DFT results

amorphous InGaO_x (In/Ga = 2/1), O atom (bonded to 3 Ga at 1.92 to 2.00 Å), melt-quench model no. 6, without defects by LAK on r2SCAN geometries (remark: such values missed their lab check; a learned potential made the glass; the sign means little, as η is near 1) => oxygen-17 quadrupolar coupling C_Q -2.00 MHz
amorphous In-Ga-Zn oxide (In:Ga:Zn = 3:2:1), O atom (bonded to 2 In and 1 Ga at 1.88 to 2.11 Å), defect-free, quenched sample 7 by r2SCAN with semicore states (remark: such values missed their lab check; a learned potential made the glass) => oxygen-17 quadrupolar coupling C_Q 5.02 MHz